Q: What does r2SCAN give for YScMg2 [#166]?
A: The formation energy per atom is 0.06 eV per atom.

Q: What does r²SCAN+U give for NiGeO3 [P21/c]?
A: The formation energy per atom is -1.65 eV per atom.

In experiments on Ga2O3 (C2/m), the formation enthalpy is -1089.8 kJ/mol (298 K).
Task: estimate the HSEsol result for Ga2O3 [#206].
Answer: formation energy per atom -2.02 eV per atom

Task: estimate the r2SCAN result for Cs4CdGa12Sb6P4 [#148].
Answer: formation energy per atom -0.37 eV per atom

Q: What does r2SCAN give for Ta2Nb2In [I4/mmm]?
A: The formation energy per atom is -0.03 eV per atom.

Q: What does r²SCAN+rVV10 give for NH4In4IBr4 [#81]?
A: The formation energy per atom is -0.62 eV per atom.

Task: estimate the r²SCAN+rVV10 result for Li4Pd2GeTe [#115].
Answer: formation energy per atom -0.66 eV per atom

Task: estimate the r2SCAN result for SrPb2Ge2O7 [#167].
Answer: formation energy per atom -1.96 eV per atom

Task: estimate the r2SCAN result for V5Si3B [#193].
Answer: formation energy per atom -0.68 eV per atom

Task: estimate the PBEsol result for TiNiSb2 [#164].
Answer: formation energy per atom -0.39 eV per atom

Task: estimate the r2SCAN result for B22P3S4 [#164].
Answer: formation energy per atom -0.36 eV per atom

Task: estimate the r2SCAN result for Sr2AgHg2(AsO4)3 [#142].
Answer: formation energy per atom -1.57 eV per atom

Task: estimate the HSE06 result for Li2MgHfNb2W3O18 [#143].
Answer: formation energy per atom -2.52 eV per atom

Q: What does r2SCAN give for ScHfN2 [#141]?
A: The formation energy per atom is -2.12 eV per atom.

Task: estimate the r2SCAN result for BaInO [#51].
Answer: formation energy per atom -1.77 eV per atom

Q: What does HSE06 give for LaAlTeO6 [#188]?
A: The formation energy per atom is -2.45 eV per atom.

Task: estimate the HSE06+D3 result for Sr2CaH6 [#164].
Answer: formation energy per atom -0.64 eV per atom

Q: What does r²SCAN+rVV10 give for NaHoSe2 [#166]?
A: The formation energy per atom is -1.99 eV per atom.

Task: estimate the r²SCAN+U result for VO(AsO4) [#85].
Answer: formation energy per atom -1.82 eV per atom

Task: estimate the r2SCAN result for Li2CuBi [#216].
Answer: formation energy per atom -0.33 eV per atom

Task: estimate the r²SCAN+U result for Na4CaFe3(PO4)4 [P2/m].
Answer: formation energy per atom -2.46 eV per atom

Q: What does r2SCAN give for BaMo4N5 [P4/mmm]?
A: The formation energy per atom is -0.54 eV per atom.

Task: estimate the r2SCAN result for KSc2Te4 [P2/m].
Answer: formation energy per atom -1.31 eV per atom

Task: estimate the r2SCAN result for LiVS2 [P31m].
Answer: formation energy per atom -1.37 eV per atom